{"compound": "RbKP2F8", "space_group": "C2", "method": "DFT-PBEsol", "remark": "doubtful", "hole effective mass m_h* harmonically averaged over directions [m0]": 6.148}
{"compound": "Sc3InN4", "space_group": "Cmmm", "system": "+1.5% biaxial strain in the (001) plane", "method": "DFT-r2SCAN", "V/N [Å3/atom]": 12.1}
{"compound": "RbAuF6", "space_group": "R-3m", "method": "CAM-B3LYP", "calculated VBM–CBM gap [eV]": 8.00}
{"compound": "Mn2FeNi", "space_group": "Pmm2", "system": "at 4 GPa", "method": "PET-OMat-S (machine-learned potential)", "V/N [Å3/atom]": 10.4}